CaFe2Si2(105) (space group #139)
functional: r²SCAN
surface energy: 1.48 J/m2

KCuU2V2O12 (space group #7)
functional: r²SCAN
shear modulus: 15 GPa
Young's modulus: 40 GPa

LiTaTeO6 (space group P42nm)
functional: GLLB-SC
calculated excess of the least direct gap over the band gap in GLLB-SC: 0.25 eV

CdI2-type vanadous chloride
functional: r²SCAN+rVV10
volume: 21.1 Å³/atom